Simulation summary

Compound, Symmetry, Case, Functional, Remark, Result
CaNiCo2O6, Pnma, (001) surface, r²SCAN+rVV10, -, surface energy γ 1.39 J/m²
LiCaSn, "P-6m2, hexagonal", -, r2SCAN meta-GGA, -, ΔEf -0.64 eV/atom
Nb3W(110) slab, "Fm-3m, cubic", -, r2SCAN meta-GGA, -, vacuum work function 4.59 eV
PtSiS, "P2_13, cubic", -, TASK, -, theoretical TASK lowest direct band gap minus fundamental band gap 0.28 eV
HgGe5Si2SbAs, "C2, monoclinic", -, r2SCAN meta-GGA, -, crystal density 5.08 g/cm3; energy relative to competing phases 101 meV/atom; cohesive energy 3.39 eV/atom
Rb2HgZn2GeTe6(10-1) slab, "C2/c, monoclinic", -, r²SCAN+rVV10, perhaps lowered by a distortion, surface energy γ 0.33 J/m²
Na2BeSe2, Ibam, "bands: hse06, direction: fastest, kelvin: 300, field: 100, length: 50", ensemble Monte Carlo (on r²SCAN's valleys corrected by HSE06), -, "longitudinal electron mobility (∥ E, Monte Carlo) 160 cm² V⁻¹ s⁻¹"
Sc3Si2B4, P-62m, -, r²SCAN+rVV10, -, ΔEf -0.80 eV/atom